DFT results

With PBEsol, we obtain for NbSnC2 (niobium tin carbide) (R3m, rhombohedral) a volume per atom of 15 A^3/atom.
Calculations on GaBNSb (P3m1) with PBEsol yield a DOS within ~0.2 eV of EF of 0.139 states/eV per atom.